DFT results

Crystal	Case	Functional	Remark	Energy change on moving the solute from a substitutional site in bulk RuAl to the segregation site [eV]
W substituting for Ru at the Σ9 (221)[1-10] symmetric tilt grain boundary in CsCl-type RuAl	substituting for Ru 2.9 Å from the boundary plane, one solute atom per 0.80 nm²	DFT (r2SCAN)	not checked against measurements	-1.06